Simulation summary

compound, system, method, Ag-Cl distance [Å]
[AgCl3]²⁻ anion in water, "trigonal planar, singlet", B3LYP-D4/C-PCM with no outer waters, 2.555